aqueous Ge-H bond oxidation with AcOOH as the oxidant in the Ge(SiH3)2(OH)-H cluster used to model SiGe (one-step oxidation pathway at c_etchant = 1 M, model with 3 additional explicit H₂O) was studied in r2SCAN-D4/SMD//B3LYP-D4 (remark: this method missed its lab check; B3LYP-D4 and ωB97M-V disagree, so the saddle may be misplaced; ωB97M-V's barriers for Ge and SiGe are far above those from measured etch rates), where its Gibbs free energy of activation ΔG‡ at 25 °C for the greatest climb from the reactants or any previously reached minimum equals 60.5 kJ mol⁻¹ and its per-bond log10 TST rate (rate in s⁻¹) for 1 M etchant at T = 25 °C equals 2.2.
Within LC-ωPBE-D3(BJ)/SMD//B3LYP-D4, the breaking of the Si-Sn bond in a cluster model of SiGeSn, SiH2(OH)-SnH3, on reaction with OH⁻ in the aqueous phase (3 additional explicit water molecules, 1 M etchant, direct pathway without an adduct, not the lowest path found) (remark: this method missed its lab check) is found to have a Gibbs free energy of activation ΔG‡ at 25 °C for the greatest climb from the reactants or any previously reached minimum of 72.6 kJ mol⁻¹.
Within LC-ωPBE-D3(BJ)/SMD//B3LYP-D4, the attack of HCl(aq) that breaks the Si–N bond of Si(NH2)3-NH2 (a cluster representing silicon nitride) (with 3 extra waters treated explicitly, 1 mol L⁻¹ preassembled etchant, via an associative path other than the lowest path identified) (remark: this method missed its lab check; ωB97M-V's Si-N barriers are far below those from measured etch rates) is found to have a Gibbs free energy of activation ΔG‡ at 25 °C for the greatest climb from the reactants or any previously reached minimum of 59.2 kJ mol⁻¹.
Within ωB97M-V/C-PCM//B3LYP-D4, the H3PO4-assisted Si-N hydrolysis step in aqueous etching of SiCN (modeled by the Si(CH3)3-NHSiH3 cluster) (3 more waters included explicitly, 1 mol dm⁻³ etchant, proceeds directly with no adduct) (remark: this method missed its lab check; ωB97M-V's Si-N barriers are far below those from measured etch rates) is found to have a Gibbs free energy of activation ΔG‡ at 25 °C for the greatest climb from the reactants or any previously reached minimum of 63.7 kJ mol⁻¹ and a per-bond log10 TST rate (rate in s⁻¹) for 1 M etchant at T = 25 °C of 1.6.